Y2Cu4As5 (I4/mmm), +0.8% uniaxial strain along [110] by MS-PBEl -> near-Fermi-level density of states (DOS, window half-width ≈ 0.4 eV) 0.296 states/eV per atom
SbNi₂GaO₆ (R3, rhombohedral) by DFT-PBEsol -> lowest q = 0 optical phonon frequency ν_opt (minus sign if imaginary) 168.6 cm^-1